- monoclinic HfO2 (P21/c), Sr on Hf's site next to a vacancy of O, charge -1, spin 1/2, on the O site with 3 Hf at a mean 2.08 Å, about C1 symmetry, nucleus: Hf with 6 O at 1.98 to 2.24 Å, 3.56 Å from the atom with the most spin: PBEsol on HSE06 geometries (remark: hardly checked against measurements for such a metal; the orbital term is left out, and may be large; the isotropic part lacks core polarization) isotropic hyperfine coupling constant of ¹⁷⁷Hf 138 MHz, axial part (A∥ − A_iso)/2 of the ¹⁷⁷Hf hyperfine tensor 12.1 MHz